* otherwise clean Ge(001)-2×1, reaction BCl2* → BCl* + Cl* (decomposition of an adsorbed fragment; the group's Cl moves to a surface Ge atom that is two bonds from its site, and its B atom bonds to a surface Ge atom that is two bonds from its site) at the two atoms of one dimer (Ge-BCl2 and Ge-Cl), 2.56 nm² cell: RPBE//r²SCAN+rVV10 (remark: not checked against measurements) reaction energy 0.81 eV, reaction energy (to the product, at the best site found) 0.58 eV
* gaseous GaMe2(PMe3), name: dimethyl(trimethylphosphine)gallium: ωB97M-V//ωB97X-D3(BJ) (remark: not checked against measurements) adiabatic electron affinity 0.47 eV